compound, space group, theory, remark, magnetization M [μB per atom]
Sr2NdBiO6, P21/c, r2SCAN meta-GGA, 4f moments left out, 0.00
Nd2TeS2, "P-3m1, trigonal", GGA-PBE, 4f moments left out, 0.00
SrCaCo2N2, "Pmmm, orthorhombic", r2SCAN meta-GGA, -, 0.00
NaLi3Cl4, "I-42m, tetragonal", HSE06 hybrid DFT, -, 0.00
Mn2FeSe3, "P63/mcm, hexagonal", r2SCAN+rVV10, -, 0.00
RbTaF6 (rubidium hexafluorotantalate), "R-3, rhombohedral", HSE06 hybrid DFT, -, 0.00
Ti3Te, "I4/mcm, tetragonal", r2SCAN meta-GGA, -, 0.00
YCu2, Imma, r2SCAN meta-GGA, -, 0.00
P4O8 (diphosphorus tetroxide), "C2/c, monoclinic", rev-vdW-DF2, -, 0.00
chalcopyrite ZnSiP2, I-42d, GGA-PBE, -, 0.00
Ra2PbSn2S5, P-1, r2SCAN+rVV10, -, 0.00
CoFeTeO6, "P42nm, tetragonal", r2SCAN+U, -, 0.11
KBe2H5, C2, r2SCAN meta-GGA, -, 0.00
NiFe2TiO6, "Imma, orthorhombic", r2SCAN+U, -, 0.05
Ge(TeO3)2, "P21/c, monoclinic", r2SCAN+rVV10, -, 0.00
Sm2Rh11, "P-3m1, trigonal", GGA-PBE, 4f moments left out, 0.00
Sm2Rh7, "R-3m, rhombohedral", GGA-PBE, 4f moments left out, 0.00
Lu2Fe3Al, "P63/mmc, hexagonal", r2SCAN meta-GGA, -, 0.00
SrPb2(PF6)F5, P1, r2SCAN meta-GGA, -, 0.00
NaGa2H7, "Pc, monoclinic", r2SCAN meta-GGA, -, 0.00
ZrHgAs2, "P-4m2, tetragonal", r2SCAN meta-GGA, -, 0.00
elpasolite cesium lithium yttrium chloride, -, r2SCAN+rVV10, -, 0.00
La2FeAlO6, "R-3, rhombohedral", r2SCAN meta-GGA, -, 0.00
Sr4Fe3HfO12, R-3, r2SCAN+U, -, 0.60